Computed values

When CaMg2Ag (space group P4/nmm) is calculated with DFT (r2SCAN), the C_abs/V of a small sphere in water (400–700 nm) is 22 μm²/μm³ and the C_abs/V of a small sphere in water (700–1350 nm) is 2.7 μm²/μm³.
When Fe2Co3Ge (space group P-3m1) is calculated with DFT (r2SCAN), the C_abs/V of a small sphere in water (400–700 nm) is 13 μm²/μm³ and the C_abs/V of a small sphere in water (700–1350 nm) is 5.2 μm²/μm³.
We ran DFT (r2SCAN) on PdPtAuZn (space group P4mm) and found that its C_abs/V of a small sphere in water (400–700 nm) is 20 μm²/μm³ and its C_abs/V of a small sphere in water (700–1350 nm) is 5.7 μm²/μm³.
When Fe3Ni (space group I4/mmm) is calculated with DFT (r2SCAN), the C_abs/V of a small sphere in water (400–700 nm) is 16 μm²/μm³ and the C_abs/V of a small sphere in water (700–1350 nm) is 5.2 μm²/μm³.